First-principles data

Formula	Symmetry	System	Functional	Remark	Electron work function [eV]
(10-11) TiNi6Ge6 surface	P6/mmm	7.5 Å thick film	LDA	-	4.75
(10-11) Pd2NiSn4 surface	R-3m	10.8 Å thick film	r²SCAN	-	4.46
NbW	Amm2	(110) surface, 8.3 Å film	rev-vdW-DF2	-	4.10
SrAu5Ga	I-4m2	(100) surface, 7.1 Å film	r²SCAN	-	4.46
(110) LuZn2 surface	Imma	7.3 Å thick film	HISS	-	3.44
Cu3Si	-	slab cut parallel to the (0001) plane, ~8 Å thick, outermost Cu replaced by Pd	BLYP	doubtful	4.56
(010) Rb2PdPtO4 surface	Amm2	9.7 Å thick film	r²SCAN	-	3.56
(001) CaIn2Ir4Sn4 surface	I-42m	14.5 Å thick film	PBEsol	-	4.69